First-principles data

crystal & symmetry & method & remark & mixing energy relative to Ti$_{2}$ZnN and Ti$_{2}$CoN in the Cmcm structure [meV per atom] \\
\hline
Ti4ZnCoN2 & Amm2 & RPA@r2SCAN & doubtful: the cell and its end members may not have kept one structure & -16.32 \\